rhombohedral Zr2ZnGa3 (space group R-3m) was studied in rev-vdW-DF2, where its formation enthalpy equals -0.50 eV/atom. Within DFT (PBEsol), rhombohedral Hg6MgS2Se5 (space group R3m) is found to have a formation enthalpy of -0.34 eV/atom. rhombohedral Ga3Al2P3As2 (space group R3m) was studied in DFT (r2SCAN), where its formation enthalpy equals -0.57 eV/atom. Si7Ge5P16 (space group P1) was studied in rev-vdW-DF2 (remark: doubtful: it includes the strain energy of another functional's geometry), where its formation enthalpy equals 0.08 eV/atom. Within DFT (PBEsol), trigonal SrZrPt2Zn2 (space group P-3m1) is found to have a formation enthalpy of -0.70 eV/atom. Within DFT (r2SCAN), hexagonal Na3Ca3P2Sb (space group P-62m) is found to have a formation enthalpy of -0.93 eV/atom. Within DFT (LDA), orthorhombic Zn2SiO4 (zinc silicate) (space group Imma) (remark: doubtful: it includes the strain energy of another functional's geometry) is found to have a formation enthalpy of -2.24 eV/atom. In the lab, Zn2SiO4 (R-3) shows a formation enthalpy of -1636.7 kJ/mol (298 K). Within DFT (LDA), Fe2CoSn3 (space group Cmmm) is found to have a formation enthalpy of -0.13 eV/atom. Within hybrid DFT (HSE06), trigonal WTi5C4Si2 (space group P3m1) (remark: doubtful: it includes the strain energy of another functional's geometry) is found to have a formation enthalpy of -0.84 eV/atom. orthorhombic Al3NP2 (space group C222) was studied in TM (remark: doubtful: it includes the strain energy of another functional's geometry), where its formation enthalpy equals -0.64 eV/atom. La3CuN (space group P4/mmm) was studied in hybrid DFT (HSE06) (remark: doubtful: it includes the strain energy of another functional's geometry), where its formation enthalpy equals -0.60 eV/atom. Within SOGGA, orthorhombic In5Sn (space group Cmmm) is found to have a formation enthalpy of -0.02 eV/atom. Within DFT (PBEsol), tetragonal Mg2CdZn2Se5 (space group I-4m2) is found to have a formation enthalpy of -0.85 eV/atom. Within RPA@r2SCAN, tetragonal NaLi2N (space group I-4m2) (remark: doubtful: it includes the strain energy of another functional's geometry) is found to have a formation enthalpy of -0.23 eV/atom. chalcopyrite ZnGeSb2 (space group I-42d) was studied in PET-MAD-S 1.6 (machine-learned potential), where its formation enthalpy equals -0.06 eV/atom. Within PET-OMAD-S (machine-learned potential), W2SiGe (space group P2/m) is found to have a formation enthalpy of 0.28 eV/atom.